[rev-vdW-DF2] GST124 (R3m, no. 160), Au-for-Ge substitution (Au(Ge)), 1 in every 4 substituted: length of lattice vector a = 4.258 angstrom, lattice parameter c = 40.86 angstrom, ⟨dNN⟩ (dopant site, 3-fold coordination) = 2.812 angstrom, relative change in volume per atom = -1.925 %
[DFT (PBEsol)] ordered In0.5Ga0.5N (Cm, no. 8): length of lattice vector a = 12.37 angstrom, b lattice parameter = 3.344 angstrom, lattice parameter c = 8.011 angstrom, density = 6.619 g/cm3, mean distance to the closest neighbouring atom = 2.010 angstrom, interaxial angle β in the conventional cell = 105.1 °
[DFT-LDA] wurtzite cadmium sulphide: length of lattice vector a = 4.088 angstrom, lattice parameter c = 6.662 angstrom [expt.: a = 4.135, c = 6.749 Å (wurtzite, 298 K)]
[DFT (PBEsol)] ordered Ta0.5Nb0.5As0.25P0.75 (Cm, no. 8): length of lattice vector a = 11.83 angstrom, b lattice parameter = 3.341 angstrom, lattice parameter c = 13.40 angstrom, interaxial angle β in the conventional cell = 106.4 °
[DFT (PBEsol)] tungsten diselenide, vanadium-for-W substitution in a sheet, 1 in every 12 substituted: length of lattice vector a = 3.268 angstrom, thickness between the outermost atoms = 3.358 angstrom, ⟨dNN⟩ (dopant site, 6-fold coordination) = 2.473 angstrom, ΔA_atom/A_atom = -0.117 %
[r2SCAN meta-GGA] Zr2CN (R-3m), B substituting for C, 1 in 8: length of lattice vector a = 3.302 angstrom, lattice parameter c = 32.27 angstrom, ⟨dNN⟩ (dopant site, 6-fold coordination) = 2.350 angstrom, relative change in volume per atom = 0.789 %
[DFT (PBE)] VMnP (P4/nmm, no. 129): length of lattice vector a = 3.462 angstrom, lattice parameter c = 6.062 angstrom, density = 6.255 g/cm3, mean distance to the closest neighbouring atom = 2.364 angstrom, shortest interatomic distance = 2.345 angstrom
[DFT (PBEsol)] TaSiC2 (P3m1, no. 156), As-for-C substitution (As(C)) (next to 3 Si and 1 Ta), x_As = 5.56%: length of lattice vector a = 3.225 angstrom, lattice parameter c = 5.565 angstrom, ⟨dNN⟩ (dopant site, 4-fold coordination) = 2.399 angstrom, relative change in volume per atom = 2.800 %
[DFT-LDA] LiAlPI (R3m, no. 160), Hg-for-Li substitution (Hg(Li)), 1 in every 7 substituted: length of lattice vector a = 4.220 angstrom, lattice parameter c = 19.62 angstrom, ⟨dNN⟩ (dopant site, 3-fold coordination) = 2.525 angstrom, relative change in volume per atom = 2.818 %
[DFT (PBE)] B3 aluminium phosphide, As-for-P substitution (As(P)), 1 in every 27 substituted: length of lattice vector a = 5.520 angstrom, ⟨dNN⟩ (dopant site, 4-fold coordination) = 2.450 angstrom, relative change in volume per atom = 0.436 %
[DFT (PBEsol)] NiAl7 (I4/mmm), Ga substituting for Al (next to 12 Al), 3.57% Ga: length of lattice vector a = 3.947 angstrom, lattice parameter c = 15.38 angstrom, ⟨dNN⟩ (dopant site, 12-fold coordination) = 2.832 angstrom, relative change in volume per atom = 0.050 %
[r2SCAN meta-GGA] ordered SnSi1.5Ge0.5C2 (Cm, no. 8): length of lattice vector a = 5.926 angstrom, b lattice parameter = 3.426 angstrom, lattice parameter c = 14.43 angstrom
[DFT (PBE)] SnSi2C3 (P3m1, no. 156), Ga-for-Sn substitution (Ga(Sn)), 1 in every 4 substituted: length of lattice vector a = 3.224 angstrom, lattice parameter c = 8.046 angstrom, ⟨dNN⟩ (dopant site, 4-fold coordination) = 2.018 angstrom, relative change in volume per atom = -2.766 %
[DFT (PBE)] ordered In0.5Al0.5P0.5As0.5 (R3m, no. 160): length of lattice vector a = 4.118 angstrom, lattice parameter c = 20.34 angstrom
[DFT (PBEsol)] Nb4InC3 (P6_3/mmc, no. 194), Zn-for-In substitution (Zn(In)), x_Zn = 25%: length of lattice vector a = 3.136 angstrom, lattice parameter c = 24.51 angstrom, ⟨dNN⟩ (dopant site, 12-fold coordination) = 2.983 angstrom, relative change in volume per atom = -1.170 %
[DFT (PBEsol)] ordered Al0.25Ga0.75P (P-42m, no. 111), ε_biaxial = +2.4%, strain plane (001): length of lattice vector a = 5.576 angstrom, lattice parameter c = 5.325 angstrom
[r2SCAN+D3(BJ)] MgSnO2 (Pm, no. 6), In-for-Sn substitution (In(Sn)) (site 2 of 3), 1 in every 6 substituted: length of lattice vector a = 6.508 angstrom, b lattice parameter = 4.064 angstrom, lattice parameter c = 6.974 angstrom, ⟨dNN⟩ (dopant site, 4-fold coordination) = 2.293 angstrom, relative change in volume per atom = -0.286 %
[DFT (PBEsol)] TaNbO5 (Pm, no. 6), N-for-O substitution (N(O)) (site 3 of 5), x_N = 5%: length of lattice vector a = 3.854 angstrom, b lattice parameter = 3.861 angstrom, lattice parameter c = 6.794 angstrom, ⟨dNN⟩ (dopant site, 3-fold coordination) = 2.065 angstrom, relative change in volume per atom = 0.569 %
[DFT (PBEsol)] ordered Ga0.8Al0.2P (I-4m2, no. 119), Ge-for-P substitution (Ge(P)) (site 2 of 3), x_Ge = 20%: length of lattice vector a = 3.821 angstrom, lattice parameter c = 28.42 angstrom, ⟨dNN⟩ (dopant site, 4-fold coordination) = 2.503 angstrom, relative change in volume per atom = 2.842 %
[r2SCAN+D3(BJ)] NbMoS4 (P-3m1, no. 164), As-for-S substitution (As(S)) (site 4 of 4), x_As = 12.5%: length of lattice vector a = 3.259 angstrom, lattice parameter c = 24.43 angstrom, ⟨dNN⟩ (dopant site, 3-fold coordination) = 2.582 angstrom, relative change in volume per atom = 0.599 %
[DFT (PBE)] ordered Al0.25In0.25Ga0.5Sb (Pm, no. 6), Te-for-Sb substitution (Te(Sb)) (next to 2 Al, 1 Ga and 1 In), x_Te = 12.5%: length of lattice vector a = 6.369 angstrom, b lattice parameter = 4.492 angstrom, lattice parameter c = 9.054 angstrom, ⟨dNN⟩ (dopant site, 4-fold coordination) = 2.854 angstrom, relative change in volume per atom = 2.361 %
[DFT (PBEsol)] ordered Ge0.125Si0.875 (P-43m, no. 215): length of lattice vector a = 5.469 angstrom
[DFT (PBEsol)] IrCoNiAl3 (P4mm, no. 99): length of lattice vector a = 2.916 angstrom, lattice parameter c = 8.603 angstrom
[DFT (PBEsol)] CaCu5-type YCo5, Fe-for-Co substitution (Fe(Co)) (6-fold site), x_Fe = 10%: length of lattice vector a = 4.862 angstrom, lattice parameter c = 3.888 angstrom, ⟨dNN⟩ (dopant site, 6-fold coordination) = 2.407 angstrom, relative change in volume per atom = 0.752 %